DFT results

compound	space group	case	method	remark	lattice thermal conductivity at 300 K (1e21 defects/cm³) [W/(m K)]
4H-silicon carbide	P6_3mc, hexagonal	gallium dopant on a carbon site, 4H, C(h) site, charge state +1, 2 unpaired electrons, free-carrier scattering neglected, directionally averaged	PBEsol (partly with r2SCAN force constants) + T-matrix and Boltzmann transport	the same calculation in r2SCAN missed its lab check on dopants that give free carriers; the defect's scattering is probably a little low; leaves out scattering by the defect's spin or reorientation; rough, as it's largely extrapolated to long waves; from a small supercell, whose images affect the defect strongly; sensitive to a small gap between the defect's levels	42.8